First-principles data

Within r2SCAN, a neutral S vacancy (site 3 of 3) in Pb6S5Se (P2/m) (24-atom cell) is found to have a calculated widest gap near the Fermi level of 0.202 eV and a calculated gap between filled and empty levels of 0.202 eV. The neutral Si_Ge defect (site 2 of 2) in ordered Ge₀.₇₅Si₀.₂₅ (C2/m, monoclinic) (under +0.8% of biaxial strain in the (100) plane ({111} on the underlying cubic axes), 32-atom cell, Si-rich) was studied in PBEsol, where its defect formation energy equals 0.1 eV. Within PBE, the (11-20) face of Al₂NP (P3m1, trigonal) (15.7 Å film) is found to have an ionization potential of 4.9 eV. Within r2SCAN, a neutral Cu vacancy in AgCuAl (Imm2) (27-atom cell) is found to have a density of states within about 0.4 eV of the Fermi level of 0.231 states/eV per atom. MgO (Fm-3m, cubic) was studied in HSE06@PBE, where its calculated band gap equals 6.6 eV. Measurements on MgO (Fm-3m) find a band gap of 7.8 eV (magnesia). A slab model of the (100) surface of Co₄Pd₃ (about 10 Å thick ({211} on the underlying cubic axes)) was studied in PBEsol, where its calculated band gap equals 0.0 eV. The (11-20) face of wurtzite CSn (P6₃mc, hexagonal) (8.9 Å film, hydrogen-capped) was studied in HSE06@PBE, where its calculated smallest direct gap equals 3.038 eV. Within PBE, the (010) face of Ge₂NiPd (P2₁/m, monoclinic) (3.6 Å film) is found to have a work function of 4.6 eV. Within PBE+D3(BJ), the Zr_Hf defect in HfNbS₆Sn (P3m1, trigonal) (1 in 4) is found to have a substitution energy of 0.1 eV. Within vdW-DF-C09, HfO₈Si₂Zr (Cm, monoclinic) is found to have a calculated widest gap near the Fermi level of 4.083 eV and a calculated gap between filled and empty levels of 4.083 eV. Within PET-OMat-S (machine-learned potential), the neutral Te_Se defect (site 2 of 7) in ordered NbSe₁.₇₅Te₀.₂₅ (P3m1, trigonal) (36-atom cell, from the pure elements) (remark: doubtful: it includes the strain energy of another functional's geometry) is found to have a defect formation energy of 0.8 eV. The (110) face of zinc-blende CdO (9.1 Å film) was studied in PET-OMAD-S (machine-learned potential), where its surface energy equals 0.8 J/m². In the lab, CdO (Fm-3m) shows a mean surface energy of 0.5 J/m² (rough surface enthalpy from heat of dissolution of powder, heat of solution calorimetry).